DFT results

Q: What does r2SCAN+rVV10 give for a C atom (in C5H5Ru; bonded to H, 2 C and Ru; one of 5 alike) of reacted RuCp2 (split into C5H5Ru (on Rh) and C5H5 (on Rh)) on clean Rh(111) surface (θ = 1.01 nm⁻²) (remark: other products may be lower)?
A: The C-H bond distance is 1.08 Å, the d(C–C) is 1.43 Å, the C-Ru bond distance is 2.24 Å and the z − z(top heavy atom of the adsorbate-free surface) is 3.8 Å.

Task: estimate the r2SCAN+rVV10 result for a C atom (in C2H5Zn; bonded to 2 H, C and Zn) of the adsorbed product of the step ZnEt2 → ZnEt* + Et* on clean wurtzite ZnO(10-10) (θ = 0.75 nm⁻²) (remark: the product may have lower forms).
Answer: C-H bond distance 1.09 Å, d(C–C) 1.53 Å, C-Zn bond distance 1.92 Å and z − z(top heavy atom of the adsorbate-free surface) 2.9 Å